DFT results

DFT (PBEsol) run on Sn_6 supported on CH3-passivated Si(111), every top-layer Si atom capped by a single CH3, most stable configuration found, no reaction with the surface (remark: the same calculation in r2SCAN+rVV10 missed its lab check; the program warned about an electronic state) finished: average energy per atom needed to remove all atoms of the cluster from the surface to vacuum as free atoms = 2.93 eV
r2SCAN+rVV10 on rescaled rev-vdW-DF2 geometries run on atomic F overlayer on NiAl(100) with Al termination, 10.6 × 10¹⁴ F atoms/cm² (remark: the same calculation in rev-vdW-DF2 missed its lab check on pure metals; the clean slab may be magnetic; metastable, as a structure with a displaced host atom lies lower) finished: average binding energy per F with μ_F = E(HF, g) − ½ E(H2, g), negative if exothermic = -2.19 eV
DFT (r2SCAN) run on Sb on a Si site at the Si-terminated NiSi2(111)/O-terminated α-quartz SiO2(0001) coincidence interface, 1 solute per 0.88 nm², 7:4 surface unit cell match, twist angle 19.1°, SiO2 strain 2.4% and 2.4% (remark: not checked against measurements; an idealized interface, with no sites tried inside the SiO2; the partner has distorted) finished: impurity segregation energy at the most favourable site with respect to a substitutional lattice site in bulk NiSi2 (negative = exothermic) = -2.51 eV
RPBE run on germanium monotelluride (GeTe) (R3m), polar rhombohedral structure, [10-1-1] uniaxial tension, remaining stresses fully relaxed (remark: the same calculation in r2SCAN missed its lab check; the functionals may not fail in the same way) finished: ideal tensile strength (first maximum of the true stress) = 0.87 GPa